r2SCAN+rVV10 gives ZrO₂, tetragonal, S.G. P42/nmc (-3% biaxial strain relative to the polar phase's (011) plane, lowest-energy orientation for this phase) (remark: not checked against measurements) a calculated band gap of 4.55 eV.
PBEsol ΔSCF on r2SCAN+rVV10 geometries predicts that an O atom (bonded to C and Si, and to Al of the surface; O-C 1.44 Å, O-Si 1.95 Å, O-surface Al 1.85 Å; one of 2 alike) of intact adsorbed Si(OEt)4 on clean NiAl(110) (areal coverage of 1.08 per square nanometer) (remark: not checked against measurements; partly dissociated, with a bond stretched by over 18%) has a core-level O 1s binding-energy shift (relative to O bonded to C and Si in gaseous Si(OEt)4, after adding the adsorbate-free surface's work function) of -1.01 eV.
r2SCAN + Landauer transport predicts that the asymmetric 25.3° tilt grain boundary about [0001], (1 -1 0 0)/(7 -4 -3 0) in hcp Ru (remark: this method missed its lab check) has a specific resistance of 0.842 fΩ m², a mean electron reflection probability (incident from the (1 -1 0 0) grain) of 53.5 %, a mean electron reflection probability (incident from the (7 -4 -3 0) grain) of 56.0 % and a Landauer conductance per area of 0.6508 ×10¹⁵ S/m².
scalar-relativistic r2SCAN predicts that an isolated system of one neutral indium atom and one neutral tellurium atom (lowest state found, impact parameter b = 0, vs. E_cm) (remark: not checked against measurements) has a distance of closest approach (at 1000 eV) of 0.732 Å and a distance of closest approach (at 3000 eV) of 0.528 Å.
transition-state theory on r2SCAN+rVV10 predicts that the etch step *ZnBr + HBr(g) → *ZnBr-Br + H (on 1 O) (HBr splitting its H-Br bond; once the site has reacted with 1 HBr) on amorphous-phase InGaZnO₄ with a clean, unfunctionalized surface (at a site with one Zn that starts bonded to O at 1.95, O at 2.03, O at 2.04 and Br at 2.41 Å, 1.16 nm² cell) (remark: not checked against measurements; a barrierless path may exist; one patch of a glass that a learned potential made) has a log10 of the rate of crossing the barrier in s⁻¹ (from the gas at 1 Torr, per free site, 600 °C) of 4.3.
CCSD(T)//ωB97X-D3(BJ) gives the gas-phase dissociative electron attachment e⁻ + GaH2(SiMe3) → GaH(SiMe3)⁻ + H (remark: not checked against measurements) a thermochemical threshold energy at 0 K of 2.00 eV.
transition-state theory on ωB97M-V//r2SCAN+rVV10 predicts that the reaction Si-H* + Mo(MeCp)(CO)2(NO) → Si-Mo(CO)2(NO)* + MeCpH (Mo(MeCp)(CO)2(NO) = dicarbonyl(methylcyclopentadienyl)(nitrosyl)molybdenum) on dimerized Si(100)-(2×1) surface saturated with one H atom per dimer atom (1.18 nm² surface unit cell, gas-phase pressure of 10 Pa) (remark: r2SCAN+rVV10 missed its lab check on sticking probabilities; with estimated vibrations) has a log10 of the rate constant of the reaction from the adsorbed state in s⁻¹ (250 °C) of -11.3.
HSE06 ΔSCF on r2SCAN+rVV10 geometries gives a surface N atom (bonded to 3 H and Si; donating 2 H bonds to Cl, donating an H bond to N; 0.9 Å below the adsorbate-free surface's top heavy atom) beside intact adsorbed TaCl5 on amorphous Si3N4 with 4.3 NH2 and 4.3 NH per nm² (coverage 0.86 per nm²) (remark: its lab check passed, but had no case like this; one small patch, and a learned potential made the glass; the surface is metastable, as it has a lower form; a bond of the surface opens) a core-level N 1s binding energy (from the vacuum level of the adsorbate-free surface, calibrated to one measured line) of 403.84 eV and a core-level N 1s binding-energy shift (relative to the substrate's own line) of 2.76 eV.
Measurements on C60 (Fm-3m) find a defect level below the conduction band of 0.3 eV (film, for O, acceptor-like recombination centre). HSE06 gives an O substitutional (O_{C}) in diamond (carbon) (remark: the host's gap may be too narrow) a transition level above valence band (+2/+1) of 0.34 eV, a transition level below conduction band (+2/+1) of 4.95 eV, a transition level above valence band (+1/0) of 2.02 eV, a transition level below conduction band (+1/0) of 3.28 eV, a transition level above valence band (0/-1) of 4.14 eV and a transition level below conduction band (0/-1) of 1.16 eV.
LDA predicts that Ni-doped monoclinic HfO₂ (P21/c) with Ni on 6.25% of cation sites and charge-compensating vacancies on 3.12% of O sites (fully relaxed Hf₃₀Ni₂O₆₂ supercell, one special quasi-random structure) (remark: not checked against measurements) has an energy relative to the polar Pca21 phase of -52.0 meV per formula unit.
HSE06 gives Al on Si's site next to interstitial H in α-quartz SiO2 in P3221 (charge -1, spin 1/2, about C1 symmetry, nucleus: O with 1 Si at 1.57 Å and 1 Al at 1.73 Å, 2.42 Å from the atom with the most spin) (remark: this charge is never the stable one) a net p spin on the atom (in its PAW sphere) of 0.025 electrons.
r2SCAN + harmonic transition-state theory predicts that H diffusing interstitially in tantalum hemicarbide (Ta₂C) in P3̄m1 ([001] direction, where diffusion is slowest, tunnelling not included) (remark: not checked against measurements) has a log10 of the diffusivity in m²/s (100 °C) of -44.2, a log10 of the diffusivity in m²/s (400 °C) of -26.8, a log10 of the diffusivity in m²/s (800 °C) of -18.8, an activation energy of diffusion (Arrhenius slope at 400 °C) of 2.89 eV and a log10 of the diffusion prefactor D0 in m²/s (400 °C) of -5.2.
PBE0-D3(BJ)//ωB97X-D3(BJ) gives the gas-phase ligand-exchange reaction NbF₅ + SiH₂Cl₂ → NbHF₄ + SiHCl₂F (remark: not checked against measurements) a reaction enthalpy at 298 K of 20.2 kJ/mol.
rev-vdW-DF2 gives cyclo[CCCH2CCCHCHCH] adsorbed on Al/Ir-terminated IrAl(110) (remark: this method missed its lab check) a formation energy (against CH4(g) and H2(g)) of 9.67 eV.
HISS predicts that H_i near the pseudomorphic Si₀.₅Ge₀.₅/Si(001) interface (d = 4.1 Å into Si from interface 1, 2-fold Si coordination for q = +1, 1-fold for q = -1) (remark: one site in one model; a metastable level in HSE06; the same calculation in HSE06 missed its lab check) has a transition level above valence band of Si0.5Ge0.5 (+1/0) of 0.64 eV and a transition level above valence band of Si0.5Ge0.5 (0/-1) of 0.38 eV.
r2SCAN predicts that Si on Al's site in Al3Nb in I4/mmm (the 2b Al site, D022 structure) (remark: not checked against measurements) has a formation energy relative to that of Si's most stable site (extreme Al-rich limit, where a native defect costs no energy) of 0.04 eV, a formation energy relative to that of Si's most stable site (extreme Nb-rich limit, where a native defect costs no energy) of 0.04 eV and a formation energy relative to that of Si's most stable site (chemical potentials midway between their two extremes) of 0.04 eV.
ωB97X-D3(BJ) predicts that gaseous Ta(SiH2I)I4 has a dipole moment of 1.29 D.
r2SCAN gives an O atom (bonded to 2 In and 1 Ga; 3.24 Å from the defect) at an O vacancy holding two H (charge 0; as two H on metals; the missing O was bonded to 1 In, 1 Ga and 2 Zn; nearest metals In at 1.9 Å, Zn at 2.4 Å, Zn at 2.4 Å, Ga at 2.7 Å and Zn at 3.4 Å) in a-In–Ga–Zn–O with cation ratio In:Ga:Zn = 1:1:2 (remark: not checked against measurements; a learned potential made the glass; includes a lasting rearrangement of the glass; with the core hole its sign may differ) an initial-state O 1s binding-energy shift (relative to its element's mean in the defect-free film) of 0.02 eV and an initial-state O 1s binding-energy shift (relative to the same atom without the defect) of -0.08 eV.
r2SCAN with HSE06 band edges predicts that In on Si's site in zinc-blende GeSi in F-43m (with the pure elements as reservoirs) (remark: not checked against measurements) has a formation energy with Fermi level in mid gap of 0.75 eV and a most stable charge with Fermi level in mid gap of -1 e.
r2SCAN on r2SCAN+rVV10 geometries predicts that one H2 molecule in C₉₆H₅₄ model of a-C:H at 36 at% H (at the minimum-energy site of one simulation cell, centre 2.39 Å from the closest atom of the guest-free glass, closest contact H···H = 2.29 Å) (remark: not checked against measurements; the glass is a bond-switching model) has a solution energy (from the free gas, negative if bound) of 0.06 eV.
HSE06 (partly with r2SCAN force constants) + T-matrix and Boltzmann transport gives Sb on C's site in 4H-SiC in P63mc (4H polytype, hexagonal (h) C site, neutral, 1 unpaired electron, 1e20 defects/cm³, averaged over directions) (remark: the same calculation in r2SCAN missed its lab check; leaves out scattering by the defect's spin or reorientation; from a small supercell, whose images affect the defect strongly) a lattice thermal conductivity at 300 K (with only the defect's mass change) of 163 W/(m K) and a lattice thermal conductivity at 300 K (with only the defect's force-constant change) of 281 W/(m K).
a mean-field microkinetic model on rev-vdW-DF2 (worse than guessing on published processes) gives AB-type thermal ALD of Rh on Rh(111) (A = Rh(C2H4)2Cp, B = NH₃) (doses: 10 Pa for 2 s then 100 Pa for 10 s, with 5 s purges) (remark: this model missed its lab check; the model has no sink for the precursor's carbon, so any that stays limits growth; self-limited growth) a net Rh growth per cycle (400 °C) of 2.4 atoms/nm².
B2GP-PLYP-D3(BJ)//ωB97X-D3(BJ) predicts that the gas-phase dissociative ionization e⁻ + Mg(SH) → Mg⁺ + SH + 2 e⁻ (remark: not checked against measurements) has a thermochemical threshold energy at 0 K of 9.55 eV.
PBEsol gives polar orthorhombic HfO₂ (space group Pca2_1) with 6.25% of the cations replaced by Ba and 6.25% by Mo (fully relaxed Hf₂₈Ba₂Mo₂O₆₄ supercell, one special quasi-random structure) (remark: not checked against measurements; uncertain, as one strain is very soft) a Hill bulk modulus of 168 GPa and a Hill shear modulus of 86 GPa.